DFT results

According to r2SCAN+U, tetragonal Sr2NiWO6 has a particle elongation (Gibbs–Wulff construction) of 1.047, an equilibrium crystal shape (ECS) flatness of 1, a Wulff area ratio A_{hkl}/A_total for the dominant form of 32 %, an area-weighted mean surface energy from the Wulff construction of 1.23 J/m2, an E_form (5 nm NP) of -2.508 eV atom⁻¹ and an ECS sphericity of 0.95.
According to DFT (r2SCAN), Sr3GdRhO6 (space group No. 167) has a mean atomic volume of 14 Å³/atom.
At the DFT (r2SCAN) level, TiTaB3 (space group No. 63) shows a mass density of 9.02 g/cm³, an energy relative to competing phases of 16 meV per atom, a cohesive energy of the solid of 7.25 eV atom⁻¹ and a DOS at the Fermi level of 0.15 per eV per atom.
At the r2SCAN+rVV10 level, Pb2Mn3O8 (space group R-3m) shows a G of 39 GPa and an elastic modulus of 96 GPa.
At the DD-r2SCANH with spin-orbit coupling level, defect chalcopyrite ZnGa2S4 (space group No. 82) shows a computed electronic band gap of 4.1 eV.
At the r2SCAN+rVV10 level, a (151)-oriented Ni2Ir surface (space group No. 63) shows an electron work function of 5.0 eV.
At the DFT (r2SCAN) level, Hf2MnCo5B2 (space group No. 127) shows a G of 134 GPa and an elastic modulus of 333 GPa.
At the DFT (r2SCAN) level, Pd4Ag3 (space group No. 71) shows a formation energy from the elements of -0.1 eV atom⁻¹.
According to DFT (r2SCAN), Co(ClO4)2 (space group No. 148) has a mean atomic volume of 13 Å³/atom.
At the DFT (r2SCAN) level, D03 Fe3Co (space group Fm-3m) shows a G of 100 GPa and an elastic modulus of 258 GPa.
At the r2SCAN+rVV10 level, a (010)-oriented Cu2CdGeTe2S2 surface (space group No. 42) shows an E_surf of 0.6 J/m2.
At the DFT (r2SCAN) level, BaPd5Si12 (space group C2/m) shows a particle elongation (Gibbs–Wulff construction) of 1.03, an equilibrium crystal shape (ECS) flatness of 1.236, a Wulff area ratio A_{hkl}/A_total for the dominant form of 21 %, an area-weighted mean surface energy from the Wulff construction of 0.95 J/m2, an E_form (5 nm NP) of -0.143 eV atom⁻¹ and an ECS sphericity of 0.95.
According to DFT (r2SCAN), a (20-21)-oriented LaPdTl surface (space group No. 189) has an E_surf of 0.9 J/m2.
According to DFT (r2SCAN), EuLu2O4 (space group Pnma) has a G of 76 GPa and an elastic modulus of 191 GPa.
According to r2SCAN+rVV10, a (110)-oriented Hg3ZnS4 surface (space group No. 121) has an E_surf of 0.4 J/m2.
At the DFT (r2SCAN) level, CaAu4Cd2 (space group No. 139) shows a mass density of 12.30 g/cm³, an energy relative to competing phases of -21 meV per atom, a cohesive energy of the solid of 3.05 eV atom⁻¹ and a DOS at the Fermi level of 0.27 per eV per atom.
At the hybrid DFT (HSE06) level, Li2Ti4O9 (space group No. 165) shows a computed minimum direct energy gap of 4.72 eV.
At the DFT (r2SCAN) level, LaPd3Pt2 (space group No. 191) (remark: with spin-orbit coupling) shows an energy relative to competing phases of 53 meV per atom.
At the DFT (r2SCAN) level, Sc3Zr5N8 (space group No. 166) shows a net magnetization of 0.0 μ_B/atom.
According to DFT (r2SCAN), the (100) surface of SrLaCl5 (space group C2/c) (another cut) (remark: may be polar) has an E_surf of 0.6 J/m2.
At the DFT (r2SCAN) level, the (113) surface of LaCu5Si3 (space group Cmcm) shows an E_ad (intact NH3, r2SCAN) of -1.03 eV.
According to DFT (r2SCAN), dilute-limit Pb incorporation in CrB-type YSi (space group No. 63) has a solution enthalpy ΔH_sol of lead of -0.22 eV, an enthalpy of dissolution per Pb atom at saturation of 0.74 eV, a volume change per Pb solute atom of 14.2 Å³ and a Pb–vacancy binding energy of 0.40 eV.
According to r2SCAN+U, a (10-3)-oriented Fe9O10 surface (space group No. 2) has an adsorption energy for H2O bound to a cationic metal or metalloid centre of -0.69 eV, an adsorption energy for CO bound to a cationic metal or metalloid centre of -0.52 eV and a CO adsorption energy minus H2O adsorption energy on a metal/metalloid cation of 0.17 eV.
According to the study of doping limits (r2SCAN+rVV10, against HSE06's band edges), Cd4SeS3 (space group No. 31) has an n-type doping limit below the conduction band minimum of -0.82 eV, a p-type pinning energy relative to the VBM of -0.06 eV and a lower of the two doping limits, each measured into the gap from its band edge of -0.82 eV.
Experimentally, Tl3TaS4 (I-43m) has a band gap of 2.6 eV. At the hybrid DFT (HSE06) level, Tl3TaS4 (space group No. 217) shows a computed minimum direct energy gap of 3.37 eV and a computed band gap with SOC of 2.74 eV.
At the r2SCAN+rVV10 level, Mg7TeBr12 (space group R-3) shows a bulk modulus K of 27 GPa.
According to DFT (r2SCAN), the (010) surface of Fe2NiB (space group Pnma) has an electron work function of 3.8 eV.
At the DFT-LDA level, AuCu3-type YIn3 (space group No. 221) shows a G of 32 GPa and an elastic modulus of 83 GPa.
According to DFT (r2SCAN), Hf4SnC3 (space group No. 194) has a bulk modulus K of 184 GPa.
At the DFT (r2SCAN) level, Co20Al3B6 (space group No. 225) shows a bulk modulus K of 213 GPa.
According to DFT (r2SCAN), W2AlB2 (space group No. 65) has a mass density of 12.48 g/cm³, a cohesive energy of the solid of 6.68 eV atom⁻¹ and a DOS at the Fermi level of 0.31 per eV per atom.
At the hybrid DFT (HSE06) level, InAsTe3 (space group No. 160) shows a computed minimum direct energy gap of 1.11 eV and a computed band gap with SOC of 0.24 eV.